Calculated properties

r²SCAN+rVV10 gives the band of the Hf-O stretch of O bonded to Hf and Zn (mixed with the motion of the slab's own bonds; one mode per cell) at the reacting site after the step Hf-O-H* + ZnEt2 → Hf-O-ZnEt* + C2H6 (earlier: HfCl4 binds at O-H and loses Cl as HCl, then H2O replaces the grafted group's Cl with OH, releasing HCl (three times)) on OH-terminated α-cristobalite SiO2(101) with 4.9 single Si-OH groups per nm² (supercell cross-section 1.6 nm²) (remark: not checked against measurements; the product may have lower forms; less sure, as it couples to atoms that were held) an IR intensity per cell from the dynamic dipole normal to the surface of 15 km/mol.